Computed values

At the HSE level, C4NbTa3Ti [Cm] shows a computed bandgap energy of 0.00 eV.

According to TASK, a free-standing 2D crystal of Hf2Se6Sn [P-31m] (4-layer slab) has a computed bandgap energy of 0.83 eV.